## ZrGe in Pnma, (001) surface, 8.1 Å film
HSEsol results
remark: doubtful: it includes the strain energy of another functional's geometry
surface formation energy: 1.6 J m⁻²

## MgHf4Se8 in R-3m
r2SCAN results
lattice constant a: 7.444 Å
lattice constant c: 19.55 Å

## CrAlSe3 in Cmc2_1, neutral aluminum vacancy (V(Al)), 30-atom cell, μi = μi(pure element)
r²SCAN+rVV10 results
remark: doubtful
E_f: 4.5 eV

## YWO4 in C2/c, (010) surface plane, film 10.9 angstroms in thickness
SG4 results
DOS within ~0.2 eV of EF: 0.516 states/eV per atom

## Ba3Au4 in R-3, copper incorporated on the gold sublattice (Cu(Au)) (site 1 of 3), 1 out of 16
vdW-DF3-opt1 results
DOS within ~0.4 eV of EF: 0.569 states/eV per atom

## CsRhSe2 in R3m
SCAN results
remark: doubtful: it includes the strain energy of another functional's geometry
ΔHf: -0.8 eV per atom

## Sc3Ni8Sn in Cm
HSE06 results
DOS within ~0.4 eV of EF: 0.571 states/eV per atom

## URh2B2C in Fmmm
PBEsol results
V/N: 12 Å³/atom

## ordered Ba0.5Sr0.5Ge in Pmc2_1, (010) surface plane, film 12.5 angstroms in thickness
r2SCAN results
calculated electronic band gap: 0.0 eV

## NaSrCuF6 in P312, neutral strontium self-interstitial (Sr(i)), cell size N_atoms = 27
r2SCAN results
net μ_spin per cell: 4 Bohr magnetons
largest local magnetic moment (spin contribution): 1.232 Bohr magnetons

## CsMnBiCl6 in P312, (11-20) surface, 3.4 Å film
AM05 results
remark: doubtful: it includes the strain energy of another functional's geometry
surface formation energy: 0.2 J m⁻²

## Ba2AuN in R-3m
PBEsol results
bulk modulus: 42 GPa